Relaxed structures from a DFT study of N on Si's site near the interface of SiO2 on Si(001)

They can include metastable forms and reference structures, such as a clean host or a free molecule. Learned potentials proposed many of the starting structures, and made any amorphous part.

A periodic cell (H6NO86Si165, charge -2, net moment 1 μB), relaxed in HSE06:
258
Lattice="12.1738 0 0 0 12.1738 0 -0.3008 0.1299 29.8115" pbc="T T T"
O 1.115 8.291 0.087
Si 9.346 11.325 0.183
O 3.765 1.37 0.265
Si 2.632 8.83 0.519
O 10.369 10.126 0.523
Si 2.224 0.874 0.568
Si 5.17 2.204 0.593
Si 7.567 6.732 0.566
Si 11.836 7.7 0.646
Si 7.08 10.749 0.711
Si 11.835 3.916 0.777
Si 9.477 3.338 0.959
O 9.921 0.354 1.087
Si 4.013 4.232 1.114
N 4.392 5.706 1.714
Si 2.376 10.937 1.748
Si 6.044 0.339 1.94
Si 7.226 8.684 1.917
Si 10.927 9.453 1.926
Si 0.996 2.382 1.962
Si 8.372 5.081 2.038
Si 12.097 5.89 2.027
Si 3.676 7.178 1.984
Si 9.61 1.448 2.27
Si 2.857 3.254 3.084
Si 0.514 10.46 3.181
Si 4.178 11.669 3.168
Si 6.572 4.387 3.339
Si 1.743 6.734 3.311
Si 5.385 8.13 3.288
Si 9.045 9.147 3.336
Si 10.222 5.582 3.402
Si 7.754 0.763 3.469
Si 11.507 1.812 3.502
Si 3.521 1.38 4.461
Si 5.971 6.245 4.623
Si 1.089 8.615 4.582
Si 4.768 9.91 4.647
Si 10.866 3.733 4.723
Si 2.346 4.936 4.655
Si 8.434 11.018 4.671
Si 12.111 12.146 4.741
Si 7.169 2.605 4.756
Si 9.633 7.385 4.763
Si 1.791 0.702 5.971
Si 5.304 1.916 5.976
Si 0.535 4.349 6.037
Si 4.173 5.572 5.995
Si 11.491 8.024 6.039
Si 2.927 9.227 5.964
Si 6.598 10.435 6.033
Si 9.036 3.135 6.077
Si 7.779 6.767 6.054
Si 10.244 11.608 6.061
Si 3.549 7.397 7.348
Si 5.968 0.104 7.357
Si 9.649 1.288 7.395
Si 1.131 2.503 7.364
Si 4.759 3.738 7.361
Si 8.418 4.954 7.421
Si 12.096 6.176 7.381
Si 7.193 8.599 7.404
Si 10.849 9.805 7.433
Si 2.352 11.045 7.35
Si 7.803 0.693 8.727
Si 11.481 1.902 8.736
Si 2.95 3.122 8.729
Si 6.582 4.315 8.75
Si 10.268 5.559 8.745
Si 1.745 6.773 8.734
Si 5.37 7.972 8.749
Si 0.524 10.452 8.736
Si 4.164 11.626 8.73
Si 9.02 9.183 8.78
Si -0.09 0.095 10.108
Si 3.553 1.288 10.084
Si 7.219 2.504 10.112
Si 10.888 3.73 10.105
Si 2.361 4.94 10.099
Si 5.972 6.131 10.123
Si 9.628 7.338 10.131
Si 1.114 8.598 10.072
Si 4.771 9.806 10.094
Si 8.411 11.042 10.092
Si 5.383 1.875 11.444
Si 11.474 7.962 11.442
Si 2.94 9.172 11.427
Si 10.244 11.657 11.444
Si 1.736 0.694 11.472
Si 9.052 3.135 11.463
Si 0.561 4.308 11.466
Si 4.158 5.524 11.511
Si 7.805 6.704 11.5
Si 6.593 10.427 11.452
Si 5.985 0.075 12.825
Si 9.666 1.323 12.815
Si 4.795 3.665 12.845
Si -0.043 6.134 12.798
Si 3.521 7.377 12.839
Si 7.18 8.576 12.775
Si 10.823 9.795 12.755
Si 2.322 10.989 12.757
Si 1.179 2.51 12.886
Si 8.434 4.89 12.917
Si 8.985 9.218 14.107
Si 0.495 10.337 14.079
Si 4.131 11.571 14.124
Si 7.82 0.764 14.162
Si 11.488 1.914 14.202
Si 10.351 5.533 14.178
Si 1.731 6.716 14.237
Si 5.366 7.996 14.151
Si 3.044 3.028 14.285
Si 6.566 4.242 14.279
Si 9.715 7.423 15.429
Si 8.369 11.078 15.435
Si -0.104 12.159 15.41
Si 5.967 6.184 15.485
Si 4.767 9.796 15.536
Si 3.585 1.111 15.627
Si 10.918 3.724 15.624
Si 2.496 4.911 15.594
Si 1.052 8.557 15.555
Si 7.136 2.405 15.751
Si 7.936 6.613 16.642
Si 10.285 11.432 16.72
Si 1.774 0.095 16.797
Si 2.839 9.349 16.822
Si 6.436 10.928 16.768
Si 8.882 3.575 16.875
Si 0.683 4.312 16.919
Si 11.257 8.459 16.888
Si 5.529 1.039 17.005
Si 4.301 5.58 17.012
O 8.293 5.087 17.115
O 10.742 9.955 17.259
O 2.329 10.818 17.318
O 0.383 5.751 17.613
H 4.791 4.346 17.695
H 10.045 0.139 17.893
O 7.839 7.636 17.91
O 1.254 0.746 18.196
O 1.075 3.326 18.163
O 3.087 8.413 18.163
O 6.862 10.153 18.167
O 9.218 3.127 18.415
O 11.364 7.831 18.394
Si 4.149 7.285 18.676
Si 7.021 8.68 18.822
Si 11.711 6.332 18.855
Si 1.587 2.071 19.036
O 10.359 5.48 19.021
O 5.54 8.059 18.986
Si 4.604 1.295 19.227
O 3.196 2.143 19.248
Si 9.659 4.149 19.601
O 4.326 11.977 19.843
O 5.621 2.082 20.212
O 0.437 6.285 20.177
O 3.729 6.69 20.157
O 7.827 8.829 20.209
O 0.776 1.968 20.432
O 10.755 3.391 20.471
O 8.393 4.619 20.456
H 2.163 10.946 20.663
O 6.064 5.684 20.822
O 10.587 0.861 21.144
O 7.999 1.439 21.093
H 2.433 7.929 21.062
O 8.713 11.131 21.149
Si 3.487 11.363 21.118
Si 11.533 2.186 21.177
Si 4.707 6.321 21.428
Si 6.549 1.986 21.534
Si 7.263 4.888 21.554
Si 0.55 6.959 21.642
Si 8.129 9.68 21.554
Si 9.114 0.422 21.672
O 1.708 8.079 21.675
O 4.247 10.104 21.787
O 11.315 7.659 21.961
O 6.724 3.476 22.129
O 3.358 0.361 22.227
O 5.06 7.673 22.219
O 4.03 5.218 22.387
O 6.745 9.765 22.367
O 9.224 9.021 22.513
O 5.874 1.029 22.659
O 11.791 2.656 22.698
O 0.807 5.765 22.692
Si 5.26 9.212 22.667
O 7.754 5.79 22.799
O 3.965 2.664 23.223
O 9.914 4.487 23.192
Si 10.419 8.192 23.183
O 9.041 0.517 23.281
Si 4.355 1.107 23.254
Si 3.872 4.206 23.653
Si 10.997 3.485 23.844
Si 8.953 5.601 23.878
O 9.778 6.972 24.022
Si 1.082 5.299 24.209
O 11.369 9.025 24.193
O 2.401 4.4 24.256
O 5.021 9.311 24.262
O 11.325 0.139 24.412
Si 9.9 0.873 24.6
O 4.252 0.389 24.703
O -0.136 4.355 24.709
O 10.168 2.455 24.754
O 4.948 4.494 24.814
O 1.716 11.905 24.925
O 1.262 6.579 25.146
O 8.447 5.127 25.309
O 4.714 6.998 25.348
Si 5.445 8.426 25.57
Si 0.235 12.03 25.568
O 7.073 8.428 25.689
Si 11.221 9.244 25.807
Si 3.08 12.189 25.769
O 9.157 0.391 25.914
O 9.62 9.327 25.984
Si 4.904 5.548 26.058
O -0.212 10.623 26.249
O 0.285 1.152 26.558
Si 1.177 7.262 26.611
O -0.266 8.023 26.632
Si 8.137 9.234 26.629
O 2.874 1.296 26.732
O 6.332 5.696 26.743
O 2.303 8.414 26.686
O 3.272 10.92 26.731
Si 7.825 5.121 26.814
O 7.546 10.736 26.788
O 4.864 9.001 26.958
O 3.722 5.094 27.059
O 7.606 3.58 27.221
Si 8.322 12.094 27.199
Si 1.502 1.807 27.445
Si 3.361 9.433 27.362
O 1.609 3.427 27.46
O 7.308 1.066 27.673
O 1.42 6.083 27.715
O 8.835 5.962 27.752
Si 2.404 4.777 27.968
O 8.346 8.539 28.049
Si 7.278 2.524 28.387
O 9.32 11.781 28.422
Si 8.934 7.223 28.834
O 1.249 1.131 28.891
O 3.112 9.418 28.948
O 5.812 2.575 29.072
H -0.253 4.272 29.173
O 10.517 7.49 29.21
H 6.05 10.644 29.247
O 8.452 2.756 29.461
O 2.777 4.517 29.516
O 6.114 6.338 29.469

A periodic cell (H6NO86Si165, charge -3), relaxed in HSE06:
258
Lattice="12.1738 0 0 0 12.1738 0 -0.3008 0.1299 29.8115" pbc="T T T"
O 1.09 8.332 0.078
Si 9.339 11.324 0.202
O 3.78 1.369 0.288
Si 2.595 8.888 0.531
O 10.37 10.128 0.53
Si 2.228 0.918 0.584
Si 5.168 2.243 0.631
Si 7.619 6.612 0.608
Si 11.827 7.716 0.65
Si 7.074 10.742 0.735
Si 11.829 3.924 0.796
Si 9.47 3.351 0.997
O 9.924 0.352 1.097
Si 4.014 4.273 1.063
N 4.309 5.811 1.504
Si 2.36 10.979 1.754
Si 7.206 8.634 1.89
Si 10.917 9.454 1.939
Si 6.053 0.356 1.957
Si 1.02 2.423 1.986
Si 12.09 5.902 2.031
Si 3.634 7.234 1.957
Si 8.323 5.01 2.162
Si 9.617 1.446 2.283
Si 2.916 3.287 3.075
Si 6.359 4.202 3.193
Si 0.51 10.464 3.191
Si 4.186 11.67 3.173
Si 1.74 6.739 3.313
Si 5.381 8.083 3.287
Si 9.024 9.12 3.326
Si 10.223 5.571 3.414
Si 7.763 0.773 3.497
Si 11.523 1.818 3.506
Si 3.55 1.397 4.458
Si 5.999 6.131 4.544
Si 1.093 8.617 4.588
Si 4.782 9.888 4.635
Si 10.887 3.733 4.738
Si 2.367 4.942 4.659
Si 8.437 11.005 4.661
Si 12.122 12.153 4.749
Si 7.204 2.651 4.751
Si 9.637 7.375 4.768
Si 1.814 0.706 5.965
Si 5.348 1.917 5.966
Si 0.558 4.344 6.039
Si 4.207 5.572 5.979
Si 7.76 6.737 6.015
Si 11.494 8.024 6.041
Si 2.941 9.223 5.962
Si 6.604 10.425 6.03
Si 9.057 3.119 6.087
Si 10.249 11.599 6.057
Si 3.565 7.388 7.339
Si 2.365 11.044 7.345
Si 5.978 0.099 7.351
Si 9.666 1.277 7.399
Si 1.147 2.498 7.367
Si 4.77 3.731 7.35
Si 8.428 4.949 7.409
Si -0.067 6.173 7.378
Si 7.198 8.575 7.382
Si 10.857 9.802 7.434
Si 7.813 0.686 8.723
Si 11.497 1.89 8.738
Si 2.967 3.117 8.727
Si 6.592 4.31 8.74
Si 10.273 5.556 8.737
Si 1.759 6.769 8.727
Si 5.381 7.967 8.743
Si 0.537 10.45 8.732
Si 4.177 11.621 8.727
Si 9.02 9.171 8.768
Si -0.075 0.089 10.111
Si 3.564 1.283 10.082
Si 7.226 2.5 10.105
Si 10.894 3.725 10.096
Si 2.37 4.935 10.095
Si 5.98 6.125 10.117
Si 9.636 7.334 10.125
Si 1.125 8.593 10.066
Si 4.78 9.8 10.09
Si 8.417 11.032 10.084
Si 5.392 1.872 11.441
Si 11.481 7.959 11.437
Si 2.948 9.167 11.423
Si 6.6 10.422 11.448
Si 10.251 11.651 11.438
Si 1.749 0.689 11.473
Si 9.059 3.131 11.457
Si 0.568 4.305 11.459
Si 4.166 5.52 11.506
Si 7.811 6.7 11.494
Si 5.992 0.071 12.822
Si 9.671 1.318 12.808
Si 4.8 3.662 12.841
Si -0.038 6.129 12.792
Si 3.527 7.372 12.835
Si 7.184 8.571 12.771
Si 10.829 9.791 12.751
Si 2.332 10.983 12.755
Si 1.184 2.508 12.882
Si 8.44 4.886 12.912
Si 5.371 7.993 14.148
Si 8.989 9.215 14.102
Si 0.5 10.335 14.074
Si 4.137 11.567 14.123
Si 7.826 0.762 14.159
Si 11.493 1.911 14.197
Si 10.355 5.53 14.174
Si 1.735 6.712 14.233
Si 3.048 3.027 14.282
Si 6.571 4.239 14.275
Si 9.716 7.42 15.424
Si 8.372 11.075 15.431
Si -0.101 12.157 15.405
Si 5.971 6.182 15.482
Si 1.055 8.555 15.549
Si 4.771 9.792 15.535
Si 3.586 1.108 15.624
Si 10.92 3.72 15.621
Si 2.498 4.909 15.593
Si 7.139 2.403 15.748
Si 7.939 6.611 16.64
Si 10.289 11.43 16.714
Si 1.774 0.093 16.793
Si 2.839 9.348 16.816
Si 6.439 10.926 16.764
Si 8.883 3.574 16.873
Si 0.683 4.308 16.917
Si 11.258 8.458 16.879
Si 5.529 1.036 17
Si 4.303 5.58 17.009
O 8.296 5.086 17.118
O 10.746 9.954 17.258
O 2.33 10.817 17.317
O 0.382 5.744 17.619
H 4.794 4.352 17.703
H 10.05 0.136 17.889
O 7.84 7.634 17.911
O 1.252 0.741 18.196
O 1.073 3.323 18.164
O 3.085 8.414 18.161
O 6.867 10.154 18.166
O 9.215 3.126 18.416
O 11.361 7.83 18.388
Si 4.148 7.287 18.669
Si 7.021 8.68 18.818
Si 11.705 6.332 18.852
Si 1.582 2.066 19.036
O 10.352 5.481 19.021
O 5.539 8.063 18.981
Si 4.602 1.29 19.22
O 3.191 2.136 19.25
Si 9.653 4.15 19.601
O 4.326 11.973 19.84
O 5.618 2.08 20.205
O 0.422 6.293 20.18
O 3.727 6.698 20.153
O 7.822 8.831 20.209
O 0.768 1.966 20.431
O 10.749 3.393 20.473
O 8.388 4.62 20.457
H 2.156 10.95 20.652
O 6.062 5.691 20.824
O 10.579 0.864 21.148
O 7.99 1.432 21.095
H 2.421 7.924 21.055
Si 3.478 11.366 21.114
Si 11.527 2.188 21.18
O 8.717 11.127 21.158
Si 4.702 6.329 21.425
Si 6.54 1.985 21.53
Si 7.258 4.89 21.556
Si 0.536 6.965 21.645
Si 8.117 9.679 21.556
Si 9.108 0.422 21.68
O 1.701 8.079 21.672
O 4.229 10.108 21.794
O 11.306 7.674 21.971
O 6.716 3.475 22.122
O 3.344 0.371 22.214
O 5.054 7.68 22.218
O 4.017 5.222 22.374
O 6.728 9.78 22.356
O 9.196 9.005 22.52
O 5.859 1.031 22.653
O 11.784 2.658 22.7
O 0.788 5.766 22.688
Si 5.248 9.219 22.672
O 7.746 5.786 22.805
Si 4.339 1.114 23.247
O 3.952 2.671 23.21
O 9.895 4.474 23.202
Si 10.399 8.188 23.194
O 9.032 0.523 23.287
Si 3.86 4.213 23.643
Si 10.988 3.481 23.852
Si 8.937 5.59 23.894
O 9.771 6.959 24.026
O 2.39 4.408 24.243
Si 1.07 5.306 24.208
O 11.328 9.036 24.206
O 5.017 9.324 24.266
O 11.313 0.129 24.414
Si 9.891 0.867 24.612
O 4.232 0.393 24.691
O -0.146 4.36 24.707
O 10.169 2.447 24.764
O 4.942 4.504 24.795
O 1.699 11.896 24.923
O 1.251 6.594 25.131
O 8.428 5.118 25.32
O 4.696 7.011 25.325
Si 5.432 8.432 25.577
Si 0.221 12.021 25.574
O 7.057 8.444 25.709
Si 11.192 9.242 25.826
Si 3.064 12.19 25.764
O 9.149 0.378 25.921
Si 4.891 5.561 26.04
O 9.597 9.32 26.025
O -0.23 10.618 26.258
O 0.271 1.139 26.564
Si 1.162 7.267 26.605
O 11.89 8.016 26.627
O 2.858 1.297 26.722
O 6.319 5.73 26.714
O 2.282 8.425 26.683
Si 8.111 9.242 26.673
O 3.271 10.919 26.716
Si 7.808 5.148 26.838
O 7.529 10.75 26.812
O 3.7 5.104 27.025
O 4.841 8.99 26.967
Si 8.312 12.108 27.222
O 7.586 3.614 27.253
Si 1.489 1.816 27.439
O 1.578 3.435 27.387
Si 3.34 9.439 27.368
O 7.321 1.101 27.677
O 8.847 6.01 27.72
O 1.402 6.081 27.693
Si 2.38 4.767 27.936
O 8.3 8.548 28.096
Si 7.276 2.551 28.422
O 9.313 11.784 28.436
O 1.256 1.174 28.898
Si 8.931 7.226 28.857
O 3.087 9.445 28.948
O 5.813 2.571 29.1
H -0.262 4.266 29.187
O 10.517 7.522 29.2
H 6.053 10.669 29.259
O 6.283 6.086 29.449
O 8.462 2.773 29.481
O 2.744 4.455 29.461

A periodic cell (H6O86Si166), relaxed in r2SCAN:
258
Lattice="12.1738 0 0 0 12.1738 0 -0.3008 0.1299 29.8115" pbc="T T T"
O 1.091 8.282 0.053
Si 9.385 11.3 0.101
O 6.274 6.141 0.348
Si 2.153 0.759 0.416
Si 5.06 1.875 0.394
Si 2.582 8.893 0.476
O 10.422 10.135 0.514
Si 11.812 7.685 0.638
Si 7.121 10.701 0.629
Si 11.855 3.923 0.688
Si 7.745 6.812 0.801
O 9.901 0.4 0.945
Si 9.492 3.37 0.908
Si 3.882 3.821 0.926
Si 5.188 5.549 1.454
Si 2.314 10.932 1.723
Si 1.026 2.365 1.845
Si 6.047 0.245 1.861
Si 10.943 9.455 1.929
Si 0.011 5.875 1.977
Si 3.705 7.353 1.978
Si 7.274 8.77 1.998
Si 8.568 5.118 2.139
Si 9.629 1.458 2.177
Si 2.844 3.256 3.05
Si 4.161 11.67 3.115
Si 0.514 10.45 3.192
Si 6.583 4.627 3.263
Si 1.826 6.716 3.275
Si 7.748 0.816 3.371
Si 11.535 1.822 3.422
Si 5.411 8.212 3.352
Si 9.098 9.223 3.382
Si 10.387 5.639 3.458
Si 3.542 1.388 4.422
Si 7.112 2.692 4.614
Si 2.403 4.949 4.649
Si 1.149 8.612 4.562
Si 10.921 3.73 4.71
Si 6.052 6.368 4.72
Si 4.776 9.994 4.672
Si 8.444 11.112 4.665
Si 12.123 12.181 4.712
Si 9.7 7.443 4.786
Si 1.801 0.738 5.945
Si 5.317 1.972 5.933
Si 9.004 3.198 5.987
Si 0.575 4.365 6.036
Si 4.216 5.614 6.007
Si 11.554 8.065 6.05
Si 2.953 9.26 5.972
Si 6.625 10.509 6.037
Si 7.86 6.856 6.115
Si 10.26 11.674 6.051
Si 5.991 0.175 7.349
Si 2.37 11.091 7.342
Si 9.636 1.362 7.356
Si 1.165 2.531 7.367
Si 4.785 3.772 7.36
Si 8.447 4.987 7.415
Si -0.043 6.202 7.383
Si 3.576 7.436 7.36
Si 7.227 8.684 7.428
Si 10.883 9.863 7.421
Si 7.822 0.75 8.727
Si 11.481 1.958 8.714
Si 2.976 3.159 8.736
Si 10.295 5.59 8.745
Si 1.77 6.811 8.744
Si 0.545 10.507 8.738
Si 4.184 11.68 8.72
Si 6.608 4.354 8.75
Si 5.399 8.021 8.755
Si 9.06 9.246 8.79
Si -0.087 0.15 10.101
Si 3.572 1.329 10.093
Si 7.236 2.55 10.124
Si 10.908 3.771 10.115
Si 2.383 4.978 10.11
Si 5.995 6.174 10.127
Si 9.648 7.38 10.127
Si 1.131 8.644 10.073
Si 4.789 9.856 10.093
Si 8.433 11.098 10.1
Si 11.489 8.003 11.446
Si 2.956 9.217 11.431
Si 1.744 0.74 11.471
Si 5.399 1.915 11.457
Si 9.069 3.178 11.477
Si 0.58 4.35 11.477
Si 4.18 5.566 11.52
Si 7.825 6.748 11.506
Si 6.611 10.47 11.458
Si 10.259 11.706 11.457
Si 5.995 0.112 12.841
Si 9.676 1.364 12.832
Si -0.03 6.176 12.81
Si 3.535 7.419 12.849
Si 7.192 8.617 12.788
Si 10.83 9.834 12.764
Si 2.329 11.032 12.762
Si 1.191 2.55 12.895
Si 4.81 3.705 12.858
Si 8.448 4.936 12.929
Si 8.995 9.256 14.128
Si 0.502 10.373 14.087
Si 4.135 11.606 14.142
Si 7.83 0.798 14.181
Si 11.5 1.954 14.212
Si 10.362 5.579 14.195
Si 5.377 8.035 14.169
Si 3.055 3.064 14.296
Si 6.58 4.282 14.294
Si 1.743 6.755 14.254
Si -0.102 12.196 15.416
Si 5.97 6.219 15.507
Si 9.72 7.461 15.459
Si 8.37 11.112 15.461
Si 3.586 1.148 15.647
Si 10.923 3.76 15.632
Si 2.5 4.94 15.608
Si 1.053 8.597 15.571
Si 4.768 9.828 15.563
Si 7.146 2.441 15.769
Si 7.938 6.642 16.67
Si 10.289 11.482 16.739
Si 1.766 0.134 16.813
Si 6.437 10.958 16.802
Si 8.895 3.604 16.893
Si 0.678 4.351 16.929
Si 11.26 8.507 16.917
Si 2.832 9.384 16.85
Si 5.534 1.079 17.023
Si 4.298 5.608 17.034
O 8.302 5.116 17.145
O 10.748 10.006 17.288
O 2.329 10.86 17.345
O 0.375 5.807 17.593
H 4.794 4.372 17.712
H 10.051 0.204 17.901
O 7.827 7.658 17.943
O 1.214 0.789 18.2
O 1.041 3.382 18.198
O 3.057 8.443 18.195
O 6.856 10.179 18.203
O 9.256 3.152 18.428
O 11.376 7.882 18.426
Si 4.118 7.306 18.702
Si 11.725 6.372 18.86
Si 6.996 8.698 18.851
O 10.369 5.525 19.04
O 5.51 8.084 19.011
Si 1.555 2.109 19.05
Si 4.583 1.338 19.225
O 3.166 2.169 19.248
Si 9.665 4.19 19.614
O 4.334 12.003 19.824
O 5.563 2.152 20.228
O 0.482 6.311 20.164
O 3.69 6.702 20.181
O 7.782 8.825 20.253
O 8.373 4.649 20.441
O 0.756 1.998 20.454
O 10.746 3.453 20.527
H 2.165 10.939 20.605
O 6.017 5.665 20.808
O 7.949 1.44 21.013
O 10.552 0.889 21.109
H 2.399 8.006 21.132
Si 3.478 11.369 21.079
Si 11.505 2.209 21.188
O 8.697 11.13 21.157
Si 4.68 6.324 21.438
Si 6.525 2.006 21.518
Si 7.237 4.897 21.537
Si 9.073 0.449 21.621
Si 8.105 9.687 21.583
Si 0.548 6.927 21.655
O 1.7 8.049 21.793
O 4.237 10.11 21.765
O 11.285 7.593 21.961
O 6.735 3.482 22.148
O 3.325 0.366 22.192
O 5.068 7.675 22.22
O 4.023 5.236 22.442
O 6.733 9.788 22.426
O 9.207 9.011 22.531
O 5.854 1.03 22.639
O 11.745 2.634 22.732
O 0.78 5.697 22.679
Si 5.239 9.22 22.66
O 7.72 5.824 22.776
O 8.969 0.6 23.23
Si 4.33 1.101 23.22
O 3.935 2.66 23.225
Si 10.397 8.156 23.174
O 9.834 4.448 23.257
Si 3.854 4.195 23.678
Si 10.955 3.462 23.879
Si 8.888 5.609 23.875
O 9.754 6.953 24.049
Si 1.049 5.272 24.207
O 11.353 8.987 24.187
O 2.39 4.402 24.31
O 4.949 9.292 24.261
O 11.246 12.235 24.322
Si 9.852 0.855 24.548
O 4.212 0.363 24.668
O -0.171 4.343 24.733
O 10.16 2.417 24.812
O 4.928 4.436 24.874
O 1.662 11.848 24.855
O 1.206 6.579 25.125
O 8.293 5.199 25.308
O 4.681 6.941 25.354
Si 5.388 8.389 25.54
Si 0.169 11.977 25.471
O 7.021 8.362 25.654
Si 3.021 12.151 25.702
O 9.094 0.317 25.842
Si 11.175 9.216 25.788
O 9.569 9.288 25.976
Si 4.835 5.505 26.094
O -0.262 10.599 26.223
O 0.185 1.121 26.438
Si 1.103 7.241 26.593
Si 8.078 9.184 26.582
O 2.78 1.254 26.675
O 11.837 8.002 26.653
O 2.249 8.375 26.708
O 3.232 10.887 26.678
Si 7.718 5.067 26.805
O 7.483 10.68 26.778
O 6.212 5.645 26.926
O 4.825 8.946 26.954
O 7.531 3.497 27.126
O 3.631 5.077 27.097
Si 8.321 12.015 27.15
Si 1.386 1.764 27.336
O 1.484 3.389 27.342
Si 3.32 9.413 27.326
O 7.356 0.987 27.728
O 1.304 6.045 27.7
O 8.714 5.853 27.829
Si 2.256 4.718 27.898
O 8.253 8.463 28.012
Si 7.243 2.476 28.338
O 9.368 11.661 28.329
O 1.09 1.118 28.8
Si 8.859 7.178 28.799
O 3.101 9.427 28.929
O 5.743 2.486 28.973
H -0.275 4.317 29.081
H 6.067 10.511 29.199
O 10.414 7.447 29.255
O 8.345 2.877 29.443
O 2.571 4.387 29.466
O 3.434 1.109 29.772
